First-principles data

formula, symmetry, system, method, remark, result
gas-phase dissociative ionization e⁻ + SiCl2(NEt2) → SiCl(NEt2)⁺ + Cl + 2 e⁻, -, -, ωB97M-V//ωB97X-D3(BJ), not checked against measurements, reaction threshold energy from thermochemistry at 0 K 10.99 eV
gaseous YCp, -, name: (cyclopentadienyl)yttrium, ωB97M-V//ωB97X-D3(BJ), not checked against measurements, anion VDE 0.28 eV
bare copper(111), -, "tetrakis(dimethylamido)hafnium adsorbed on a full inhibitor layer of methanesulfonic acid (bound by MeSO3H → CH3SO3* + ½ H2; 5.4 per nm²), lateral cell area 1.48 nm², under 10 Pa of gas", transition-state theory on r2SCAN+rVV10, not checked against measurements; the reference layer relaxed to a lower form; with estimated vibrations, "log10(θ) at adsorption-desorption equilibrium for the intact molecule, 250 °C, reactions ignored -9.9"
"initially bare NiSi(010) surface (Pnma, shortest axis b) at an adsorbed Cl coverage of 14.2 nm⁻²", -, "removal of one surface atom as SiCl4(g), surface area of 1.13 nm² per cell", rev-vdW-DF2//r2SCAN+rVV10, "not checked against measurements; a rebuilt layer, which a real surface needn't reach; an upper bound; the starting surface has a lower form", "lowest removal energy found among the sites, with any ligands supplied by the surface 0.58 eV"
CdTe, "F-43m, cubic", "under uniaxial tension along [100], all other stress components relaxed", RPBE, -, true tensile stress at 30% strain 8.44 GPa
Sc3Rh5B2, "P4/mbm, tetragonal", at the r2SCAN equilibrium geometry, LAK, -, "resistivity–mean free path product for transport along a, constant-λ approximation 30.2 ×10⁻¹⁶ Ω m²; ρ₀λ product along c (constant mean free path approximation) 10.5 ×10⁻¹⁶ Ω m²; resistivity-mean free path product ρλ in the constant-λ approximation (from the orientationally averaged conductivity) 18.6 ×10⁻¹⁶ Ω m²"
Mo(110) with one Mo atom 2.1 Å below the surface replaced by C, -, C moves off-site on relaxation, BEEF-vdW on rescaled rev-vdW-DF2 geometries, the same calculation in rev-vdW-DF2 missed its lab check on pure metals; a host atom moved far off its site, "energy cost of replacing one molybdenum atom by carbon, relative to gaseous CH4 less 2 H2 and to solid molybdenum 3.25 eV; solute segregation energy (zero at the corresponding site 4.4 Å deep, negative where this site is more stable) -0.60 eV"
antipolar orthorhombic (Pbca) Hf0.5Zr0.5O2 with Ce on 3.12% of the cation sites, -, "stress-free, one quasi-random Zr16Hf15CeO64 cell", r2SCAN+rVV10, -, effective coordination number of Ce 6.8; average length of bonds to Ce 2.260 Å; effective coordination number of Hf 6.9; average length of bonds to Hf 2.137 Å; effective coordination number of Zr 6.8; average length of bonds to Zr 2.149 Å
non-crystalline In–Ga–Zn oxide with [In]:[Ga]:[Zn] = 1:1:4, -, "O atom (bonded to 1 In and 2 Ga at 1.83 to 2.18 Å), defect-free, melt-quenched sample 4", HSE06 on r2SCAN geometries, such values missed their lab check; a learned potential made the glass, C_Q(¹⁷O) 5.04 MHz
α-quartz SiO2, P3221, "F on O's site, charge -1, C1 symmetry", HSE06 at r2SCAN's lattice, -, fluorine–silicon bond distance in the defect center 1.701 Å
monoclinic HfO2, -, "pair made of a strontium-for-hafnium substitution and a nitrogen-for-oxygen substitution, charge +3, at a 3-fold site of O, C1 symmetry, local vibrational mode: the 2nd highest of 2, mainly a stretch of O-N", PBEsol at r2SCAN's lattice, "its lab check passed, but had no case like this", ω_harm 1153 cm⁻¹
reaction Al(C2H5)(EtCp)* → Al(EtCp)* + C2H5* on Al/Co-terminated CoAl(110), -, -, rev-vdW-DF2, -, "r(Al···C) of the scissile bond in the transition structure 2.59 Å; ν‡ (magnitude of the imaginary frequency, fixed slab) 108 cm⁻¹; q_Bader(ads) at the TS -0.37 e; ZPE correction to Ea,fwd -0.01 eV"